Computed values

Compound  Symmetry  Theory  Remark  top zone-centre optical mode [cm-1]
ordered Cd0.8Hg0.2Te  P3m1, No. 156  PET-MAD-S 1.6 (machine-learned potential)  without LO-TO splitting  159